First-principles data

a regular Si-Si bond near the interface of SiO2 on relaxed Si0.75Ge0.25(001), 0.7 Å into the Si0.75Ge0.25 from interface 2, at a site bonded to 1 O + 3 Si, Fermi level at the VBM of Si0.75Ge0.25
functional: HSE06
remark: one site in one model; not checked against measurements
formation energy from the neutral site as built, charge 0: 0.00 eV